Computed values

Formula  Space group  System  Functional  Result
BeSb$_2$  I4$_1$/amd  -  r2SCAN+rVV10  E$_f$ 0.01 eV atom⁻¹
TaAlNiO$_6$  P6$_3$22  -  r2SCAN+U  density 7.01 g/cc; energy relative to competing phases 183 meV atom⁻¹
NbAuMnS$_4$  I222  -  r2SCAN+rVV10  net magnetic moment μ 0.00 μB per atom
usovite-type Fe$_2$CoCaBa$_2$F$_{14}$  -  -  r2SCAN+U  density 4.58 g/cc; energy relative to competing phases -4 meV atom⁻¹
HfW4C5  P63/mmc  (10-12) surface  r²SCAN  workfunction 4.86 eV
Be4AlO4N  R-3m  temperature: 2400  PET-MAD, by classical dynamics at 300 K  linear thermal expansivity at 300 K by molecular dynamics using a universal machine-learned force field 11.3 ×10⁻⁶ K⁻¹
Sc7Si3  Pnma  -  r²SCAN  density 3.14 g/cc; energy relative to competing phases 59 meV atom⁻¹; cohesive energy of the solid 4.81 eV atom⁻¹; DOS at E$_F$ 0.60 per eV per atom
Gd$_2$Ge$_2$O$_7$  P1  -  r²SCAN  bulk modulus K 121 GPa